First-principles data

Task: estimate the r²SCAN result for a vacancy of O in α-quartz SiO2 (space group P3221) (charge 0, atom: Si with 3 O at 1.63 to 1.64 Å and 1 Si at 2.41 Å, 1.4 Å from the defect) (remark: the vacancy's electrons may be shared out unevenly).
Answer: net Bader charge on Si in the ground state 2.43 e and shift in the QTAIM atomic charge of Si from its value in the defect-free crystal -0.80 e

Task: estimate the r2SCAN on r2SCAN+rVV10 geometries result for a surface Si atom (bonded to 3 Si, and to O of the adsorbate; level with the adsorbate-free surface's top heavy atom) beside reacted 2,2,6,6-tetramethyl-3,5-heptanedione (enol) (turned into C11H21O2 (with H from the slab, on Si)) on Si(100)-(2×1), with one H on each dimer atom (coverage 0.42 per nm²) (remark: other products may be lower).
Answer: Si Bader charge (ground state) 0.87 e and Bader charge on core-ionised Si, counting the hole's positive charge -0.25 e